Simulation summary

According to DFT-PBE, monoclinic Ba4Si5Ge3 (C2) (remark: doubtful: it includes the strain energy of another functional's geometry) has a mixing energy relative to BaGe2 and BaSi2 in the I41/amd structure of 6.394 meV/atom.